Simulation summary

Ti7As2S2 (Imm2), Se substituting for S, 1 in 6
functional: DFT-r2SCAN
average DOS within approximately ±0.4 eV of the Fermi level: 0.624 states/eV per atom

Ba2Zn intermetallic (No. 140), (101) slab, 5.5 Å thick layer
functional: DFT-r2SCAN
vacuum work function: 2.25 eV

Sn2La6NO (No. 225), bismuth at the tin position (Bi_Sn), 1/8 substitution
functional: vdW-DF
average DOS within approximately ±0.4 eV of the Fermi level: 0.837 states/eV per atom

1T-PdSe2 (No. 164), neutral palladium on the selenium site (Pd_Se), Se-rich environment, 27 atoms per supercell
functional: WC
remark: doubtful: it includes the strain energy of another functional's geometry
energy of formation: 1.68 eV

Ti4Ir3 intermetallic (No. 2), neutral titanium monovacancy (V_Ti) (site 5 of 5), Ti-rich environment, 28 atoms per supercell
functional: r2SCAN+SOC
remark: doubtful: it includes the strain energy of another functional's geometry
energy of formation: 2.62 eV

scandium telluride Sc2Te3 (No. 148), (10-10) slab, 8.1 Å thick layer
functional: DFT-HSE06
E_surf: 0.52 J/m²

Sc4Au3In intermetallic (No. 166), neutral gold monovacancy (V_Au) (14-fold site), 32-atom simulation cell
functional: HSE03
average DOS within approximately ±0.4 eV of the Fermi level: 0.585 states/eV per atom

potassium indium bromide K3InBr4 (No. 139), neutral indium monovacancy (V_In), 32-atom simulation cell
functional: DFT-r2SCAN
total spin magnetic moment of the cell: 1 μ_B
maximum local spin moment: 0.389 μ_B

Y2Pt4NiGa3 intermetallic (No. 21), cadmium at the gallium position (Cd_Ga) (8-fold site), 1/9 substitution
functional: r2SCAN+SOC
average DOS within approximately ±0.4 eV of the Fermi level: 0.499 states/eV per atom

Ag4Al7 intermetallic (No. 12), (001) slab, 19.7 Å thick layer
functional: DFT-HSE06
remark: doubtful: it includes the strain energy of another functional's geometry
E_surf: 1.00 J/m²

Pt4Ni3Ga (C2/m), neutral Ni vacancy (next to 4 Ni and 8 Pt), 32-atom cell
functional: DFT-HSE06
average DOS within approximately ±0.4 eV of the Fermi level: 0.283 states/eV per atom
spin polarization around the Fermi energy: -22.48 %
total spin magnetic moment of the cell: 15.13 μ_B
maximum local spin moment: 1.360 μ_B

Ti8C4N (No. 166)
functional: BEEF-vdW
average DOS within approximately ±0.4 eV of the Fermi level: 0.467 states/eV per atom